DFT results

* rhombohedral Mo2N5Ti3 (No. 166): PET-OMat-S (machine-learned potential) elastic constant C44 156.9 GPa, Poisson's ratio (Hill average) 0.331, longitudinal speed of sound in a polycrystal 8.028 km/s, transverse speed of sound in a polycrystal 4.035 km/s, elastic Debye temperature 629.9 K
* trigonal ClCu2I (No. 156): PET-MAD-S 1.6 (machine-learned potential) elastic constant C44 9.85 GPa
* rhombohedral AlAs3Ga5Sb3 (No. 146): PET-OMat-S (machine-learned potential) elastic constant C44 24.76 GPa, Poisson's ratio (Hill average) 0.248, Vickers hardness (empirical estimate) 4.495 GPa, longitudinal speed of sound in a polycrystal 4.233 km/s, transverse speed of sound in a polycrystal 2.451 km/s, elastic Debye temperature 270.1 K
* LiCuS (F-43m): DFT (PBEsol) elastic constant C44 51.50 GPa